4H-Ge (P6₃/mmc), (112̄0)-plane biaxial strain: +3.6% by PET-MAD-S 1.6 (machine-learned potential) -> strain energy 22.72 meV/atom, ⟨σ∥⟩ (tension positive) 4.258 GPa
BiAgOSe (P4/nmm), (110)-plane biaxial strain: -1.5% by r2SCAN meta-GGA -> strain energy 4.156 meV/atom, ⟨σ∥⟩ (tension positive) -2.386 GPa
MnAl₅ intermetallic (P6̄2m), (0001)-plane biaxial strain: +0.5% by DFT-LDA -> strain energy 0.639 meV/atom, ⟨σ∥⟩ (tension positive) 1.399 GPa
SrAg₅ intermetallic (P6/mmm), (112̄0)-plane biaxial strain: +1.5% by CHGNet 0.3.0 (machine-learned potential) -> strain energy 1.911 meV/atom, ⟨σ∥⟩ (tension positive) 0.953 GPa
ordered Cs₁.₅K₀.₅LiP (Pm), under +1.12% shear between [001] and [010] by BEEF-vdW -> strain energy 0.089 meV/atom, shear stress τ 0.071 GPa
tin silicide (SnSi₂) (I4₁/amd), (001)-plane biaxial strain: -2.25% by PET-OMat-S (machine-learned potential) -> strain energy 8.932 meV/atom, ⟨σ∥⟩ (tension positive) -2.586 GPa
alpha-Li₂O, uniaxial strain ∥ [110]: +2.4%, transverse dimensions constant by r2SCAN meta-GGA -> strain energy 1.569 meV/atom, stress along the uniaxial loading direction (positive for tension) 4.253 GPa
Pb₃SeTe₂ (Immm), (001)-plane biaxial strain: -1% by SevenNet-l3i5 (machine-learned potential) -> strain energy 1.544 meV/atom, ⟨σ∥⟩ (tension positive) -0.747 GPa
ordered Ga₀.₄Al₀.₆P₀.₂Sb₀.₈ (R3m), under +1.5% shear between [0001] and [112̄0] by DFT (PBEsol) -> strain energy 0.534 meV/atom, shear stress τ 0.422 GPa
ordered Sc₀.₇₅In₀.₂₅N (I4/mmm), +2% axial strain in the [001] direction by r2SCAN meta-GGA -> strain energy 3.819 meV/atom, stress along the uniaxial loading direction (positive for tension) 5.282 GPa
chalcopyrite ZnGeAs₂, (001)-plane biaxial strain: +1.2% by PET-OMAD-S (machine-learned potential) -> strain energy 2.092 meV/atom, ⟨σ∥⟩ (tension positive) 1.221 GPa
wurtz-stannite CdCu₂SiS₄, -1.5% axial strain in the [010] direction by r2SCAN meta-GGA -> strain energy 1.098 meV/atom, stress along the uniaxial loading direction (positive for tension) -1.222 GPa
TiAgCu₄ intermetallic (F4̄3m), under +1.5% shear between [001] and [110] by PET-OMat-S (machine-learned potential) -> strain energy 0.656 meV/atom, shear stress τ 1.036 GPa
2H-SiC, under +2.4% shear between [112̄0] and [11̄00] by Tersoff (force field) -> strain energy 3.870 meV/atom, shear stress τ 5.117 GPa
B₂NP (Pmc2₁), (100)-plane biaxial strain: -3.6%, cell clamped out of plane by r2SCAN meta-GGA -> strain energy 51.63 meV/atom, ⟨σ∥⟩ (tension positive) -28.05 GPa
Si4GeSn3 (Pmm2), +0.8% biaxial strain in the (010) plane by MACE-MPA-0 (machine-learned potential) -> strain energy 0.984 meV/atom, ⟨σ∥⟩ (tension positive) 0.757 GPa
ordered MgSiP₀.₅Sb₀.₅As (C2), (001)-plane biaxial strain: -3% by vdW-DF3-opt1 -> strain energy 14.57 meV/atom, ⟨σ∥⟩ (tension positive) -3.165 GPa
PbMg₂SiSb₄ (I4̄), (001)-plane biaxial strain: +1.6%, cell clamped out of plane by DFT (PBEsol) -> strain energy 4.479 meV/atom, ⟨σ∥⟩ (tension positive) 1.321 GPa
barium scandium bismuth oxide (Ba₂ScBiO₆) (R3̄), (0001)-plane biaxial strain: +1% by DFT (PBEsol) -> strain energy 2.393 meV/atom, ⟨σ∥⟩ (tension positive) 2.613 GPa
GeBi2Te4 (R-3m), -1.5% uniaxial strain along [1-100] by r2SCAN+rVV10 -> strain energy 1.377 meV/atom, stress along the uniaxial loading direction (positive for tension) -0.889 GPa
GaAlB2N4 (R3m), +0.5% biaxial strain in the (0001) plane by r2SCAN meta-GGA -> strain energy 0.610 meV/atom, ⟨σ∥⟩ (tension positive) 2.827 GPa
ordered In₀.₅Ga₀.₅As₀.₂₅Sb₀.₇₅ (Pmm2), (100)-plane biaxial strain: +1% by DFT (PBEsol) -> strain energy 1.549 meV/atom, ⟨σ∥⟩ (tension positive) 0.878 GPa
GaInO₃ II, uniaxial strain ∥ [112̄0]: -2.25%, transverse dimensions constant by DFT-LDA -> strain energy 5.334 meV/atom, stress along the uniaxial loading direction (positive for tension) -6.802 GPa
strontium magnesium phosphide (SrMg₂P₂) (P3̄m1), uniaxial strain ∥ [0001]: +2.4%, transverse dimensions constant by r2SCAN meta-GGA -> strain energy 4.344 meV/atom, stress along the uniaxial loading direction (positive for tension) 2.526 GPa